[r²SCAN] Al substituting for Mo at the coincidence interface of tetragonal MoSi2(110) with Ta-terminated WC-type TaN(0001), substituting on the most open Mo site, one solute atom per 0.71 nm², matched at 4:9 surface cells, rotated by 0.1°, TaN strained by 2.8% and 2.5% (remark: not checked against measurements; an idealized interface, with no sites tried inside the TaN): segregation energy from a substitutional site in bulk MoSi2 (negative if bound) = -2.04 eV
[r²SCAN] W substituting for Si at the (114)[1-10] symmetric tilt grain boundary in C11b MoSi2, one solute atom per 0.81 nm² (remark: not checked against measurements): segregation energy from a substitutional site in bulk MoSi2 (negative if bound) (most stable site) = -2.86 eV
[r²SCAN] Mo substituting for Si at the coincidence interface of tetragonal MoSi2(110) with N-terminated TiN(111), substituting for Si on the interface plane, one antisite atom per 0.71 nm², matched at 4:9 surface cells, rotated by 0.1°, TiN strained by 0.9% and 0.6% (remark: not checked against measurements; an idealized interface, with no sites tried inside the TiN; the antisite atom relaxes over 1 Å off that site): segregation energy from a substitutional site in bulk MoSi2 (negative if bound) = -3.09 eV
[r2SCAN+rVV10] substitutional Cu on a Mo site at the tetragonal MoSi2(110)/bilayer-graphene coincidence interface, one solute atom per 0.71 nm², matched at 4:13 surface cells, rotated by 13.9°, graphene strained by 2.1% and 1.8% (remark: not checked against measurements; an idealized interface, with no sites tried inside the graphene): segregation energy from a substitutional site in bulk MoSi2 (negative if bound) (most stable site) = -2.91 eV
[r²SCAN] B substituting for Si at the coincidence interface of tetragonal MoSi2(110) with Ru(0001), substituting on the most compressed Si site, one solute atom per 1.24 nm², matched at 7:19 surface cells, rotated by 4.2°, Ru strained by 1.6% and 1.3% (remark: not checked against measurements; an idealized interface, with no sites tried inside the Ru): segregation energy from a substitutional site in bulk MoSi2 (negative if bound) = 0.07 eV